DFT results

We ran hybrid DFT (HSE06) on CaAu2In [Fm-3m] and found that its DOS near EF (about ±0.4 eV) is 0.309 states/eV per atom.

We ran r²SCAN+rVV10 on a neutral missing Se atom (site 2 of 4) in MoVPt2Se8 [P2] (24 atoms/cell) (remark: doubtful: the average over energy may be far from the value at the Fermi level itself, and can even change the other way) and found that its DOS near EF (about ±0.4 eV) is 0.258 states/eV per atom.

We ran HSE06+D3 on a two-dimensional crystal of VPt3S4Se4 [Pm] (1-layer) and found that its mean nearest-neighbor separation is 2.395 Å, its distance between the outermost atomic planes is 3.119 Å, its unit-cell parameter a is 3.554 Å and its length of lattice vector b is 11.97 Å.

When the (100) facet of CsAlTe2 [C2/c] (thickness t = 11.1 Å) is calculated with DFT (LDA), the electron affinity (EA) is 3.03 eV.